Computed values

Formula; Space group; Theory; Result
TbCu4Al8; I4/mmm; DFT-r2SCAN; atomic volume 15.0 Å^3/atom
Sr3Pd2Bi4; C2/m; r2SCAN+rVV10; "R(450 nm) 51 %; R(550 nm) 48 %; R(633 nm) 49 %; R(650 nm) 49 %"
Nb2Ir2InBi; I-42d; DFT-r2SCAN; r2SCAN gap without SOC 0.62 eV
YP5O14; C2/c; DFT-r2SCAN; "pressure coefficient of the band gap dE_g/dP 67.6 meV/GPa; calculated band gap volume deformation potential -4.10 eV; calculated slope of the minimum direct gap vs. ln(V/V0) -4.19 eV; inverse volume compressibility 60.6 GPa"
La2RuGa; P21/m; DFT-r2SCAN; "CIE 1976 lightness 79; CIE a* 1; CIE 1976 b* coordinate -1; chroma (C*ab) 1"
Ba2Sr2Au3; I213; DFT-r2SCAN; "bare conduction-electron plasma energy Ep 2.14 eV; energy of the lowest-lying plasmon 3.23 eV; width of the transparency window above the plasmon 0.00 eV; plasmonic FOM (−Re ε/Im ε) at 633 nm 1.3; solar absorptance αs (opaque) 36 %; luminous transmittance of a 10 nm thick film 53 %"
ScPSe3S; P-1; r2SCAN+rVV10 shifted to the HSE06 gap; "refractive index in the long-wavelength limit 2.61; optical dielectric constant 6.80; real part of the complex refractive index at 589 nm 2.87; optical birefringence (λ → ∞) 0.295; Δn at 589 nm 0.446; direct absorption onset at α = 1 μm⁻¹ 2.25 eV"
RbGaCl4; Pnma; r2SCAN+rVV10; "4p-projected electron count per Rb site in the occupied bands 6.0; mean energy of the filled rubidium 4p states measured from the valence band edge -8.27 eV; 4s-projected electron count per Ga site in the occupied bands 0.8; mean energy of the filled gallium 4s states measured from the valence band edge -7.44 eV; 4p-projected electron count per Ga site in the occupied bands 1.5; 3p-projected electron count per Cl site in the occupied bands 5.5"
LaCu4P3; P4/nmm; DFT-r2SCAN; "average Bader charge of La 1.55 e; average Bader charge of Cu 0.23 e; average Bader charge of P -0.83 e"
Ag2CuF4; I4/mmm; r2SCAN+U; "4d-projected electron count per Ag site in the occupied bands 10; mean energy of the filled silver 4d states measured from the valence band edge -1.02 eV; 3d-projected electron count per Cu site in the occupied bands 9.1; mean energy of the filled copper 3d states measured from the valence band edge -3.49 eV; 2p-projected electron count per F site in the occupied bands 5.7; mean energy of the filled fluorine 2p states measured from the valence band edge -3.81 eV"
Mg8RhZn2; C2/m; DFT-r2SCAN; "imaginary dielectric function ε2 (interband only) at 0.5 eV 98; imaginary dielectric function ε2 (interband only) at 0.75 eV 55; imaginary dielectric function ε2 (interband only) at 1 eV 31; imaginary dielectric function ε2 (interband only) at 1.25 eV 24; imaginary dielectric function ε2 (interband only) at 1.5 eV 29; imaginary dielectric function ε2 (interband only) at 2 eV 22"
GdMoC2; Pnma; DFT-r2SCAN; formation enthalpy -0.30 eV atom⁻¹
TlAgZrF6; P312; DFT-r2SCAN; hole effective mass along the c axis 41 mₑ
Na2CuScF7; Pnma; DFT-HSE06; calculated smallest valence-to-conduction band separation at the same k-point 4.71 eV
SnV2(P2O7)2; P1; r2SCAN+U; Curie-Weiss temperature θCW 6.5 K
Sr2MgIn4Ga3; P-4m2; DFT-r2SCAN; "4p-projected electron count per Ga site in the occupied bands 2.5; DOS-weighted average of E − EF over occupied Ga 4p states -3.05 eV"